[r2SCAN with HSE06 band edges] enstatite (MgSiO3), N substituting for O, Wyckoff position 8c at (0.17, 0.2, 0.72) (remark: further charges may be stable): transition level above valence band (0/-1) = 2.83 eV, transition level below conduction band (0/-1) = 3.94 eV
[r2SCAN with HSE06 band edges] Ge(SeO3)2 (P21/c), F substituting for O, 4e (0.29, 0.71, 0.59): transition level above valence band (+1/0) = 2.69 eV, transition level below conduction band (+1/0) = 3.14 eV, transition level above valence band (0/-1) = 4.19 eV, transition level below conduction band (0/-1) = 1.64 eV
[hybrid DFT (HSE06)] Ba3Si2As4 (C2/c), Se substituting for As, on the 8f position with (x, y, z) = (0.24, 0.43, 0.25): transition level above valence band (+1/0) = 1.31 eV, transition level below conduction band (+1/0) = 0.02 eV
[hybrid DFT (HSE06)] α-Al2O3, Zr substituting for Al: transition level above valence band (+1/0) = 6.14 eV, transition level below conduction band (+1/0) = 1.97 eV, transition level above valence band (0/-1) = 7.37 eV, transition level below conduction band (0/-1) = 0.73 eV
[hybrid DFT (HSE06)] AgAlO2 (Pna21), F on O's site, site 4a at 0.12 0.17 0.44: transition level above valence band (+1/0) = 2.32 eV, transition level below conduction band (+1/0) = 0.07 eV
[r2SCAN with HSE06 band edges] ordered ZnSe0.5S0.5 (R3m), native S interstitial: transition level above valence band (+1/0) = 0.30 eV, transition level below conduction band (+1/0) = 2.32 eV
[hybrid DFT (HSE06)] BaZn3V2O8(OH)2 (R-3m), Mo substituting for vanadium (remark: By its imaginary polar vibration the perfect crystal would distort at 0 K, and these numbers are for the undistorted form): transition level above valence band (+1/0) = 3.79 eV, transition level below conduction band (+1/0) = 0.86 eV
[hybrid DFT (HSE06)] Ba3HfF10 (Cmcm), S on F's site, site 8g at 0.16 0.6 0.25 (remark: further charges may be stable): transition level above valence band (0/-1) = 4.39 eV, transition level below conduction band (0/-1) = 4.56 eV